DFT results

At the HISS level, the H_i–N_i complex in monoclinic hafnium(IV) oxide (P21/c, monoclinic) (M_tot = 1 μ_B at q = +1, M_tot = 0 μ_B at q = 0, metastable state at q = +1) (remark: one charge is never the lowest (negative U); such values missed their lab check) shows an emission width at 0 K (electron capture at charge +1) of 0.52 eV.